bare Ru(0001) surface, ordered monolayer of the carboxylic acid C3H6O2 (R-COOH → RCOO* + ½ H2, R = ethyl), 5.29 molecules per square nanometre, with 1 in the computational cell; r2SCAN+rVV10 on rev-vdW-DF2 geometries (remark: this kind of calculation missed its lab check; such changes were mostly too negative); ΔΦ: -1.82 eV